First-principles data

1. Pd3TeS4Se (space group R3, #146): r2SCAN+rVV10 DOS near E_F (about ±0.4 eV) 0.364 states/eV per atom
2. Ba5CaSr3Mg3 (space group Cmm2, #35): DFT-PBEsol DOS near E_F (about ±0.4 eV) 1.242 states/eV per atom, isotropic shear modulus μ (Hill approximation) 8.35 GPa, Young's modulus E in the Hill approximation 20.78 GPa, maximum zone-centre vibrational frequency of the computational cell 168.8 cm^-1, ΔE_mix vs. P4/mmm Ba2SrMg and P4/mmm Ca2SrMg 3.561 meV/atom, Voigt-Reuss-Hill Poisson ratio ν_VRH 0.244
3. Ti6Mo3WAl2 (space group I4mm, #107): DFT-PBEsol DOS near E_F (about ±0.4 eV) 1.000 states/eV per atom, isotropic shear modulus μ (Hill approximation) 50.09 GPa, Young's modulus E in the Hill approximation 135.8 GPa, maximum zone-centre vibrational frequency of the computational cell 332.2 cm^-1, ΔE_mix vs. P4/mmm Ti3Mo2Al and P4/mmm Ti3W2Al 0.730 meV/atom, Voigt-Reuss-Hill Poisson ratio ν_VRH 0.355
4. Mg4Pd3AuAl2 (space group C2, #5): DFT-PBEsol DOS near E_F (about ±0.4 eV) 0.355 states/eV per atom, isotropic shear modulus μ (Hill approximation) 37.77 GPa, Young's modulus E in the Hill approximation 99.61 GPa, maximum zone-centre vibrational frequency of the computational cell 393.1 cm^-1, ΔE_mix vs. Immm Mg2Pd2Al and Immm Mg2Au2Al -9.500 meV/atom, Voigt-Reuss-Hill Poisson ratio ν_VRH 0.319
5. BaCaSi4 (space group C2221, #20): DFT-HSE06 DOS near E_F (about ±0.4 eV) 0.112 states/eV per atom, isotropic shear modulus μ (Hill approximation) 34.77 GPa, Young's modulus E in the Hill approximation 88.07 GPa, maximum zone-centre vibrational frequency of the computational cell 435.7 cm^-1, ΔE_mix vs. P4332 BaSi2 and P4332 CaSi2 6.909 meV/atom, Voigt-Reuss-Hill Poisson ratio ν_VRH 0.266
6. BaSrF2 (space group C2/m, #12): DFT-r2SCAN DOS near E_F (about ±0.4 eV) 0.327 states/eV per atom
7. TiNb4 (space group Fmmm, #69): r2SCAN+SOC DOS near E_F (about ±0.4 eV) 1.416 states/eV per atom
8. BaSrCuO2Se (space group I4/mmm, #139), under biaxial strain of +1.5% in the (001) plane: r2SCAN+SOC DOS near E_F (about ±0.4 eV) 0.339 states/eV per atom, ΔE vs. the undeformed cell 5.367 meV/atom, half-trace of the in-plane stress tensor (compression negative) 2.848 GPa